KHgTlTe [F-43m]; PET-MAD-S 1.6 (machine-learned potential); minimum optical phonon frequency ω_min at the Γ point (imaginary modes negative): 34.05 cm-1
ScZr4Se8 [R-3m]; r2SCAN+SOC; N(E) within ~0.4 eV of E_F: 0.418 states/eV per atom
WAlO4 [C2/m], point defect Pt_Al, substituted fraction x = 1/8; PBEsol; theoretical largest energy gap near the Fermi level: 0.546 eV; theoretical ε(lowest unoccupied) − ε(highest occupied): 0.000 eV
CaTi2O4 [Cmcm], point defect Fe_Ca, substituted fraction x = 1/6; HSE06 (remark: doubtful: it includes the strain energy of another functional's geometry); substitution energy E_sub: 0.18 eV
(110) Hf2TaMoSi2 surface [Pmc21], 9.7 Å thin film; PBEsol; N(E) within ~0.2 eV of E_F: 0.664 states/eV per atom
CaIr2O6 [P-31m], (11-20) surface, 7.9 Å film; HSE06; theoretical bandgap: 0.62 eV
MnPtCu2 [I4/mmm]; HSE06; net magnetic moment μ: 1.13 Bohr magnetons per atom
PtPd2Te3Se3, 2D sheet; HSE12; theoretical largest energy gap near the Fermi level: 1.216 eV; theoretical ε(lowest unoccupied) − ε(highest occupied): 1.216 eV
Al4Zr2C5 [R-3m], point defect Ru_Zr, substituted fraction x = 1/8; AM05 (remark: doubtful: it includes the strain energy of another functional's geometry); substitution energy E_sub: 4.02 eV
FrAlGe [P4/nmm], As substituting for Ge, 1 in 8; r2SCAN; cell parameter a: 4.379 Å; unit-cell parameter c: 9.912 Å; mean distance between the dopant and its 4 nearest neighbours: 2.650 Å; per-atom volume change ΔV/V_0: -0.461 %
(100) Sr2HgAsSb surface [Cmc21], 9.2 Å thin film; r2SCAN+D3(BJ); theoretical bandgap: 1.43 eV
(100) Gd2Te3 surface [Pnma], 17.9 Å thin film; HSE06; valence band maximum below the vacuum level: 5.24 eV